First-principles data

Compound; Space group; System; Theory; Result
AlInS2; Pmn21; -; PBEsol; "direction-averaged hole mass mh (harmonic mean) 0.484 m₀; G_VRH 22.30 GPa; Hill-averaged Young's modulus 54.09 GPa; highest Γ-point phonon frequency of the simulation cell 450.1 cm⁻¹; VRH Poisson's ratio 0.213; polycrystalline P-wave velocity 3.931 km/s"
CdHg4Se2Te3; R3m; (11-20) surface, 4.5 Å film; HSE06; computed direct band gap 2.011 eV
LuScFe₄C₄; F222, no. 22; -; r2SCAN; "density 7.759 g cm⁻³; average nearest-neighbor distance ⟨dNN⟩ 1.973 angstrom; lattice constant a 5.967 angstrom; b lattice parameter 8.137 angstrom; lattice constant c 8.662 angstrom; average distance from Fe to its 4 nearest neighbors 1.909 angstrom"
PtNiF₂(112̄0) slab; R3̄m, no. 166; film thickness 7.0 Å; HSE06; total magnetic moment per atom 0.70 Bohr magnetons per atom
TiMo₅IrAg; Pmm2, no. 25; Cd substitutional on Ag, sublattice concentration 1/4; HSE06; near-Fermi-level density of states (DOS, window half-width ≈ 0.4 eV) 0.704 states/eV per atom
WTi3C4; I4/mmm; (100) surface, 4.3 Å film; HSE12s; work function 3.46 eV
lisiguangite (CuPtBiS₃); -; (001) surface plane, film thickness 18.7 Å; r2SCAN+D3(BJ)-ATM+SOC; E_vac − E_CBM 4.34 eV
Ta₃W₄Mo; P4/mmm, no. 123; -; r2SCAN; volume 16.5 Å³/atom
NaH₂I; P2₁/m, no. 11; Ca substitutional on Na, doped with 25% calcium; r2SCAN+D3(BJ); "computed largest Eg near the Fermi energy 3.485 eV; computed electronic gap between occupied and empty levels 0.045 eV"
Zr₄InN₂; Cmcm, no. 63; neutral vacant N site, 28-site supercell; r2SCAN; near-Fermi-level density of states (DOS, window half-width ≈ 0.4 eV) 0.445 states/eV per atom
FeRu₂B₃; R32, no. 155; -; PBEsol; "near-Fermi-level density of states (DOS, window half-width ≈ 0.4 eV) 0.381 states/eV per atom; energy of mixing ΔE_mix (reference states: RuB and FeB, both in space group P6̄m2) 37.29 meV per atom"
NbNi₂Te₂Se; P2₁/m, no. 11; -; r2SCAN+D3(BJ); "lattice constant a 7.429 angstrom; b lattice parameter 3.565 angstrom; lattice constant c 9.999 angstrom; density 7.089 g cm⁻³; average nearest-neighbor distance ⟨dNN⟩ 2.481 angstrom; cell angle beta (conventional cell) 105.6 °"